Simulation summary

r2SCAN+rVV10 predicts that a surface Ru atom (bonded to H, O and 9 Ru; 1.1 Å below the adsorbate-free surface's top heavy atom; one of 3 alike) beside reacted HCl (split into Cl (on Ru) and H (on Ru)) on Ru(0001), with a quarter layer of O in hcp hollows (2×2) (coverage 0.99 per nm²) (remark: other products may be lower) has a bonded Ru–H distance of 1.89 Å, a bonded Ru–O distance of 2.00 Å, a shortest Ru–Ru bond of 2.56 Å and a longest Ru–Ru bond of 2.85 Å.